Simulation summary

1. GaN(0001), with three Cl for every four top Ga atoms, etch step *GaCl2 + HF(g) → *GaCl2-F + H (on 1 N) (HF splitting its H-F bond), surface area of 1.05 nm² per cell: r2SCAN+rVV10 (remark: the polar slab has an unscreened field; the saddle covers only a later part of the step) Bader charge on the reacting N atom in the transition state -1.69 e, Bader charge on the reacting Ga atom in the transition state 1.77 e, Bader charge on the reacting F atom in the transition state -0.72 e, Bader charge on the reacting H atom in the transition state 0.59 e